- Ti3Ru2Sn3 (P-62m): r²SCAN states at the Fermi level per eV per atom of its element (Ti 3d) 0.48, states at the Fermi level per eV per atom of its element (Ru 4d) 0.33, states at the Fermi level per eV per atom of its element (Sn 5s) 0.054, states at the Fermi level per eV per atom of its element (Sn 5p) 0.14
- TlScSiS4 (P21/m): HSE06 calculated least direct gap 2.97 eV, calculated band gap with spin-orbit coupling 2.87 eV, calculated least direct gap with spin-orbit coupling 2.89 eV
- Sr2PdIn2Sn4 (I4/mmm): r²SCAN elastic constant (C11) 62.9 GPa, elastic constant (C12) 51.1 GPa, elastic constant (C13) 38.3 GPa, elastic constant (C33) 82.7 GPa, elastic constant (C44) 13.3 GPa, elastic constant (C66) 12.8 GPa
- YAg4Ga2 (Cmmm): r²SCAN resistivity times mean free path along worst axis 13.3 ×10⁻¹⁶ Ω m²